Computed values

crystal & space group & theory & result \\
\hline
LaAlB$_2$O$_6$ & R$\bar{3}$, rhombohedral & r²SCAN & calculated density 4.47 g/cm3; energy above the lowest-energy combination of other phases 9 meV per atom; cohesive energy of the solid 6.84 eV atom⁻¹ \\
CoFeKAs$_2$ & I$\bar{4}$m2, tetragonal & r²SCAN & maximum on-site magnetic moment 2.65 μB; saturation magnetic polarisation J$_s$ 0.00 T; absolute spin polarisation at the Fermi level 0.0 % \\
U4CPS2 & R-3m & r²SCAN & cell volume per atom 20.6 Å^3/atom \\
SrSbF$_5$ & Pbcm, orthorhombic & r²SCAN & calculated direct band gap 5.46 eV \\